First-principles data

gaseous InF (name: indium monofluoride) was studied in r2SCAN-D4//ωB97X-D3(BJ) (remark: not checked against measurements), where its vertical ionization energy equals 9.93 eV, its adiabatic ionization energy equals 9.88 eV, its vertical EA equals 0.30 eV, its EA_adiab equals 0.34 eV and its anion VDE equals 0.37 eV.
Within ωB97M-V//ωB97X-D3(BJ), gaseous InCl(NMe2)2 (name: chlorobis(dimethylamido)indium) (remark: not checked against measurements) is found to have a vertical ionization energy of 7.98 eV, an adiabatic ionization energy of 7.55 eV, an EA_adiab of 1.27 eV and an anion VDE of 2.38 eV.
Within ωB97M-V//ωB97X-D3(BJ), gaseous Zr(O)H2 (name: dihydridooxozirconium) (remark: not checked against measurements) is found to have a vertical ionization energy of 10.32 eV, an adiabatic ionization energy (rearranged cation) of 7.35 eV, a vertical EA of 1.18 eV, an EA_adiab of 1.31 eV and an anion VDE of 1.39 eV.
Within CCSD(T)//ωB97X-D3(BJ), gaseous SiF2(NEt2) (name: (diethylamido)difluorosilicon) (remark: not checked against measurements; spin-contaminated) is found to have a vertical ionization energy of 8.06 eV.